Computed values

We ran r²SCAN on AcBaK₂F₈ [I-4m2] and found that its nearest-neighbour Ac–F distance is 2.50 Å, its nearest-neighbour Ba–F distance is 2.65 Å and its nearest-neighbour K–F distance is 2.72 Å.
When YPdAuIn [F-43m] is calculated with r²SCAN, the σ_abs/V for a small spherical nanoparticle in water at λ = 400–700 nm is 33 μm²/μm³ and the σ_abs/V for a small spherical nanoparticle in water at λ = 700–1350 nm is 3.3 μm²/μm³.
When KPN2 [I-42d] is calculated with r²SCAN, the shear modulus is 66.3 GPa, the Young's modulus E is 174 GPa, the negative ratio of transverse to axial strain is 0.31, the calculated density is 3.29 g/cm³, the bulk modulus under hydrostatic loading is 150 GPa and the universal anisotropy factor AU is 0.67.
We ran r²SCAN on Sn₂Co₂La [C2/m] and found that its occupation n_5s per Sn atom is 1.4, its barycentre of the filled part of the Sn 5s band referenced to the Fermi energy is -7.66 eV, its occupation n_5p per Sn atom is 3.0 and its barycentre of the filled part of the Sn 5p band referenced to the Fermi energy is -2.78 eV.
We ran r²SCAN shifted to the HSE06 gap on gadolinium oxyorthosilicate [P2₁/c] and found that its threshold energy for direct absorption of 1 per micrometer is 6.68 eV, its calculated onset–gap separation (E_onset − E_gap) is 0.18 eV, its threshold energy for direct absorption of 10 per micrometer is 6.87 eV, its direct-transition absorption coefficient α(589 nm) is 0.00 per μm and its photovoltaic efficiency limit of a 0.5 μm film from direct optical transitions is 0.0 %.
We ran r²SCAN on IrNi₂Sc₃ [P4/mmm] and found that its occupation n_3d per Sc atom is 1.9, its barycentre of the filled part of the Sc 3d band referenced to the Fermi energy is -2.48 eV, its occupation n_3d per Ni atom is 8.9, its barycentre of the filled part of the Ni 3d band referenced to the Fermi energy is -2.09 eV, its occupation n_5d per Ir atom is 8.1 and its barycentre of the filled part of the Ir 5d band referenced to the Fermi energy is -3.16 eV.
We ran r²SCAN on Zn₂PtBa [R3m] and found that its bulk modulus is 59 GPa.
We ran r²SCAN on Au₄Cu₂Pd₅ [C2/m] and found that its Au–Au nearest-neighbor distance is 2.70 Å, its nearest-neighbour Pd–Cu distance is 2.70 Å, its Pd–Pd nearest-neighbor distance is 2.71 Å and its nearest-neighbour Pd–Au distance is 2.75 Å.
We ran r²SCAN+rVV10 on Bi₂Sn₂Po₅ [P-3m1] and found that its imaginary part of the interband dielectric function at 0.5 eV is 17, its imaginary part of the interband dielectric function at 0.75 eV is 35, its imaginary part of the interband dielectric function at 1 eV is 80, its imaginary part of the interband dielectric function at 1.25 eV is 109, its imaginary part of the interband dielectric function at 1.5 eV is 93 and its imaginary part of the interband dielectric function at 2 eV is 40.
When KLa5V2O13 [C2/m] is calculated with r²SCAN + SOC, the spin-splitting energy ΔE (VB) is 0.00 meV, the spin-splitting parameter α of the valence band is 0.00 eV Å, the spin-orbit-induced spin splitting in the conduction band is 0.00 meV and the conduction band spin splitting parameter αc is 0.00 eV Å.
We ran r²SCAN on NiCoY₂Si₄ [Amm2] and found that its σ_abs/V for a small spherical nanoparticle in water at λ = 400–700 nm is 15 μm²/μm³ and its σ_abs/V for a small spherical nanoparticle in water at λ = 700–1350 nm is 8.4 μm²/μm³.
We ran HSE on BeCaPF [P4/nmm] and found that its calculated band gap is 2.04 eV.
We ran r²SCAN on Zn₅AuLa₆ [Immm] and found that its imaginary part of the interband dielectric function at 3 eV is 7.7 and its imaginary part of the interband dielectric function at 5 eV is 7.3.
When RbBaAs [Pnma] is calculated with r²SCAN+rVV10, the atomic volume is 38.2 Å3/atom.
When Hf6TaSn [Pm-3] is calculated with r²SCAN, the wavelength of the reflectance dip is 510 nm and the reflectance R(λ_dip) is 48 %.
We ran r²SCAN on HgRh(SO4)2 [P-1] and found that its nearest-neighbour S–O distance is 1.44 Å, its nearest-neighbour Rh–O distance is 2.02 Å and its nearest-neighbour Hg–O distance is 2.67 Å.